Simulation summary

We ran HSE06 on the Si-for-C substitution in the near-interface region of the SiO2/4H-SiC(11-20) stack (in 4H-SiC, 2.0 Å from interface 1, site coordinated by 4 Si) (remark: one site in one model; this method missed its lab check) and found that its isotropic Si-29 hyperfine coupling of the atom with the most spin (charge state +1) is -202.0 MHz. When an O atom (bonded to 1 In and 3 Zn; 3.20 Å from the defect) at an O vacancy holding two H (charge 0; as two H on metals; the missing O was bonded to 2 In and 2 Zn; nearest metals Zn at 1.9 Å, In at 2.2 Å, In at 2.5 Å, Zn at 2.7 Å and Zn at 3.6 Å) in amorphous In-Zn oxide (In:Zn = 1:5) is calculated with r2SCAN (remark: not checked against measurements; a learned potential made the glass; with the core hole its sign may differ), the initial-state O 1s binding-energy shift (relative to its element's mean in the defect-free film) is 0.35 eV and the initial-state O 1s binding-energy shift (relative to the same atom without the defect) is 0.24 eV. We ran r2SCAN on chromium at an interstitial site (Cr_{i}) in Si2CN4 (Aea2) and found that its distance from the Cr atom to its nearest neighbour, C (charge -4) is 1.95 Å. We ran rev-vdW-DF2 on the decomposition of Ni(CO)4* to Ni(CO)3* + CO* on N(CH3)2-covered Ni/Si-terminated NiSi(111) at 2.6 N(CH3)2/nm² (supercell area of 1.16 nm²) (remark: the layer rearranges into a higher form than its reference, and a lower one may exist) and found that its Ni-C distance in the transition state (breaking bond) is 2.64 Å, its magnitude of the transition state's imaginary frequency (rigid slab) is 51 cm-1, its net Bader charge on the adsorbate in the transition state is -2.62 e and its zero-point correction to the forward barrier is -0.03 eV. When the reaction O-ZnCl* + H → O-Zn* + HCl (ligand's removal by a hydrogen atom; following O-H* + ZnCl2 → O-ZnCl* + HCl; the grafted Zn is bonded to one O and one OH of the surface) on α-cristobalite SiO2(101) with 4.9 single silanols per nm² (1.63 nm² cell) is calculated with r²SCAN+rVV10, the Bader charge of the reacting Zn atom at the transition state is 1.06 e, the Bader charge of the reacting Cl atom at the transition state is -0.47 e and the Bader charge of the reacting H atom at the transition state is 0.11 e. When an ordinary As-As bond with 2 additional fluorine atoms close to the interface between an Al2O3 overlayer and As-terminated In0.5Ga0.5As(001) (In0.5Ga0.5As side of interface 2 with Al2O3 (lower In0.5Ga0.5As(001) face, As-terminated), distance 1.2 Å) is calculated with HSE06 (remark: one site in one model; shallow levels aren't counted; the passivant doesn't stay bonded at the defect; includes a wider rearrangement of the stack), the stable charge with the Fermi level at the VBM of In0.5Ga0.5As is 0.00 e and the stable charge with the Fermi level at the CBM of In0.5Ga0.5As is -2 e. We ran RPBE-D3//r²SCAN+rVV10 on hydroxylated wurtzite ZnO(0001) (5.6 bridging OH per nm²) with adsorbed CO2 (adsorbed without dissociation, 0.92/nm²) (remark: not checked against measurements; the slab has an unscreened polarization field; a bond of the surface opens) and found that its adsorption energy (negative if bound) is -1.12 eV. We ran ωB97X-D3(BJ) on the transition state of the gas-phase reaction Hf(CH3O)(MeCp)2(CH3) + SiH(NH2)3 → HfH(MeCp)2(CH3) + Si(NH2)3(OCH3) (singlet path; second reactant: a molecular model of a hydride on nitride; surface modeled: silicon nitride) and found that its magnitude of the imaginary frequency is 88 cm-1 and its total Hirshfeld charge on the first reactant's atoms is 0.06 e. We ran r2SCAN on P63mc 4H-SiC with 2.78% Be occupancy of the Si sublattice (1.3×10²¹ cm⁻³) (uncharged dopants in a regular array, each on a hexagonal site next to 4 carbon atoms, r2SCAN lattice as before doping, 3m symmetry at the dopant, SOC ignored) (remark: not checked against measurements) and found that its calculated band gap of the undoped host is 2.605 eV. We ran PBEsol ΔSCF on r²SCAN+rVV10 geometries on an N atom (bonded to 2 H, and to 2 Cu of the surface) of intact adsorbed NH2 on clean Cu(100) (surface concentration Γ = 0.99 nm⁻²) (remark: not checked against measurements) and found that its core-level N 1s binding-energy shift (relative to N bonded to 3 H in gaseous NH3, after adding the adsorbate-free surface's work function) is -3.16 eV. We ran LAK on r²SCAN geometries on bulk GaP (F-43m) in which 3.12% of the gallium sites are occupied by zinc (impurity density 7.7×10²⁰ cm⁻³) (periodically repeated neutral dopants, lattice constants fixed at the undoped r2SCAN values, no SOC) (remark: the same calculation in HSE06 missed its lab check) and found that its calculated change in the band gap on doping (between the host-like band edges) is -0.034 eV. When one impact of a neutral 25 eV He atom on uncovered (-111) face of HfO2 in the monoclinic phase (impacting along the normal, with in-plane distances of 0.80 Å from O (1.2 Å below the surface top) and 1.59 Å from Hf (1.2 Å below the surface top), at 0 K) is calculated with r²SCAN molecular dynamics (remark: the total energy wasn't well conserved; one trajectory, not a mean), the kinetic energy of the atoms that stay (at the run's end, after 333 fs) is 8.01 eV, the gain in potential energy (at the run's end, after 333 fs) is 10.16 eV and the energy carried off by the damping that stands for the surrounding solid (at the run's end, after 333 fs) is 7.73 eV. When an O atom (bonded to 3 In and 1 Ga; 3.31 Å from the defect) at an O vacancy holding one H (charge -1; as H on metal; the missing O was bonded to 2 In and 2 Ga; nearest metals Ga at 1.9 Å, In at 2.1 Å, In at 2.2 Å, Ga at 2.3 Å and Ga at 3.6 Å) in amorphous In-Ga oxide (In:Ga = 1:1) is calculated with LAK on r²SCAN geometries (remark: such values missed their lab check; a learned potential made the glass; metals trap two of the electrons, and in HSE06 such forms are almost never as stable as charge +1), the quadrupole coupling C_Q of ¹⁷O is -1.98 MHz. We ran PBEsol at r²SCAN's lattice on Al on Y's site next to Zr on Y's site in cubic Y2O3 (Ia-3) (charge +1, C1 symmetry, local vibrational mode: the 2nd highest of 2 found about its light atoms, mostly of atoms other than the defect's Al) (remark: its lab check passed, but had no case like this; the structure may be metastable in r2SCAN) and found that its harmonic wavenumber is 626 cm-1. We ran DD-r²SCAN on nitrogen at a substitutional site (N_{C}) in diamond (C) (total magnetic moment 1 μB for q = 0 and 0 μB for q = -1) and found that its transition level above valence band (0/-1) is 4.81 eV and its transition level below conduction band (0/-1) is 0.78 eV. We ran r²SCAN+rVV10 on silver at an interstitial site (Ag_{i}) in monoclinic As2Te3 and found that its Bader charge of the Ag atom (defect charge +1) is 0.20 e. When the first transition state in the aqueous cleavage of the B-N bond of B(NH2)2-NHB(NH2)2 (a cluster model of boron nitride) by OH⁻ (3 further explicit waters, etchant at 1 mol/L, associative path; at this point: B-O forms) is calculated with ωB97M-V/SMD//B3LYP-D4, the B-N Wiberg bond order (bond to the leaving group) is 0.96, the intrinsic atomic orbital charge on the central B is 0.73 e, the intrinsic atomic orbital charge on the leaving N is -0.84 e and the B-O Wiberg bond order (forming bond) is 0.26. We ran r2SCAN on an O atom (bonded to 2 Ga and 1 Zn; 3.97 Å from the defect) at interstitial H (charge +1; as a hydroxyl; nearest metals Ga at 2.3 Å, Zn at 2.4 Å, Zn at 2.4 Å, Ga at 2.7 Å and Ga at 3.0 Å) in amorphous oxide with a metal composition of In:Ga:Zn = 1:4:1 (remark: not checked against measurements; a learned potential made the glass; without the cell's charged background, about 0.2 eV higher per unit of positive charge; with the core hole its sign may differ) and found that its initial-state O 1s binding-energy shift (relative to its element's mean in the defect-free film) is 0.24 eV and its initial-state O 1s binding-energy shift (relative to the same atom without the defect) is 0.14 eV. We ran r2SCAN on interstitial H near the interface of Si3N4 on GaN(1-100) (5.8 Å into the GaN from interface 2, bonded to 1 Ga + 1 N at charge +1, bonded to 3 Ga at charge -1) (remark: one site in one model; shallow levels aren't counted) and found that its stable charge with the Fermi level at the VBM of GaN is 1 e and its stable charge with the Fermi level at the CBM of GaN is -1 e. When a C atom (bonded to H and 2 C; one of 3 alike) of intact adsorbed pyridine on bare α-Al2O3(0001) (coverage 0.73 per nm²) is calculated with r²SCAN ΔSCF on r²SCAN+rVV10 geometries (remark: not checked against measurements; less sure, as electrons probably drifted into a level that the hole pulls down), the core-level C 1s binding-energy shift (relative to C bonded to H and 2 C in gaseous pyridine, a mean over 3 such atoms) is 0.55 eV and the final-state (screening) part of the C 1s shift (relative to C bonded to H and 2 C in gaseous pyridine, a mean over 3 such atoms) is -0.87 eV. When the reaction CCH2CHCC* + O* → CCHCHCC* + OH* on Ir(100) is calculated with RPBE//rev-vdW-DF2 (remark: not checked against measurements), the reaction energy (each species adsorbed separately) is -0.08 eV. We ran TASK on an O vacancy near the interface of HfO2 on In-terminated InP(001) (2.1 Å into the amorphous HfO2 from interface 1, the upper cation-terminated (001) face of InP against HfO2, at a site bonded to 3 Hf) (remark: one site in one model; one charge is only metastable; includes a wider rearrangement of the stack; the carrier is trapped on other atoms nearby; not converged with the cell's size; a lower structure may be missing; the same calculation in HSE06 missed its lab check) and found that its transition level above valence band of InP (+2/0) is 2.47 eV. We ran rev-vdW-DF2 on the band of the Ti-Cl stretch of Cl bonded to Ti (one mode per cell) at the reacting site after the step TiCl4 → TiCl3* + Cl* on Ru(0001) surface with a (2×2) overlayer of O in hcp hollows at 0.25 ML coverage (1.0 nm² surface cell) (remark: the product may have lower forms) and found that its mean length of the stretching bonds is 2.219 Å. When an O atom (bonded to 4 In at 2.15 to 2.63 Å) in amorphous indium zinc oxide with an atomic In:Zn ratio of 5:1 (non-defective cell, melt-quench realization 5) is calculated with LAK on r²SCAN geometries (remark: such values missed their lab check; a learned potential made the glass), the quadrupole coupling C_Q of ¹⁷O is 3.35 MHz.